[PBEsol at r2SCAN's lattice] alpha-gallium mononitride, nitrogen interstitial neighboring a nitrogen interstitial (Nᵢ–Nᵢ), charge 0, C1 symmetry, local vibrational mode: the highest of 7 found about its light atoms, shared by the defect's N and N: ν_harm = 1533 cm-1
[PBEsol at r2SCAN's lattice] monoclinic ZrO2 (P21/c), Ga on Zr's site next to N on O's site, charge +4, at a 3-fold site of O, C1 symmetry, local vibrational mode: the 2nd highest of 3, mainly a stretch of O-N (remark: its lab check passed, but had no case like this; the structure may be metastable in r2SCAN): ν_harm = 1305 cm-1
[rev-vdW-DF2] alpha-cristobalite SiO₂ (101) surface carrying 4.9 × 10¹⁴ single silanols/cm², band of the bend of OH bonded to Hf and Si (one mode per cell) at the reacting site after the step O-HfCl3* + H → O-HfCl2* + HCl (earlier: HfCl4 binds at O-H and loses Cl as HCl), cell area 1.6 nm² (remark: such values missed their lab check in r2SCAN+rVV10; the product may have lower forms): ν̃_harm = 1076 cm-1
[HSE06 at r2SCAN's lattice] zinc-blende indium monophosphide (F-43m), beryllium incorporated on the indium sublattice neighboring nitrogen incorporated on the phosphorus sublattice (Be_{In}–N_{P}), charge +2, Cs symmetry, local vibrational mode: the 2nd highest of 9 found about its light atoms: harmonic wavenumber for a supercell of 64 lattice sites with single-k-point sampling = 763 cm-1